At the OFR2 level, a tungsten dopant on a hafnium site (W_Hf) (15-fold site) in Hf3AlN (Cmcm, no. 63) (site fraction 1/18) shows a density of states within about 0.4 eV of the Fermi energy of 0.464 states/eV per atom.